We ran r2SCAN on BeMgSi2P4 (#82) (temperature: 300 K) and found that its lattice contribution to the thermal conductivity is 36 W/(m K), its κ_L (isotopically pure) is 37 W/(m K), its lattice thermal conductivity κ_L for 100 nm grains is 14 W/(m K), its lattice thermal diffusivity is 21 mm²/s, its volumetric specific heat at constant volume is 1.76 MJ/(m³ K) and its heat-capacity-weighted anharmonic phonon linewidth as a percentage of frequency is 0.41.
When PbAs2O4 (#14) (temperature: 300 K) is calculated with r2SCAN, the lattice contribution to the thermal conductivity is 1.0 W/(m K), the κ_L (isotopically pure) is 1.0 W/(m K), the lattice thermal conductivity κ_L for 100 nm grains is 0.85 W/(m K), the lattice thermal diffusivity is 0.55 mm²/s, the volumetric specific heat at constant volume is 1.89 MJ/(m³ K) and the heat-capacity-weighted anharmonic phonon linewidth as a percentage of frequency is 3.1.
We ran r2SCAN on Eu2SiO3Cl2 (I4/m) (at 300 K) and found that its lattice thermal conductivity along the a axis is 0.74 W/(m K), its κ_L along b is 0.74 W/(m K) and its c-axis lattice thermal conductivity is 0.83 W/(m K).
We ran r²SCAN+rVV10 on wurtz-stannite SnCdAg2S4 (temperature: 300 K) and found that its lattice thermal conductivity along the a axis is 0.86 W/(m K), its κ_L along b is 0.47 W/(m K) and its c-axis lattice thermal conductivity is 0.65 W/(m K).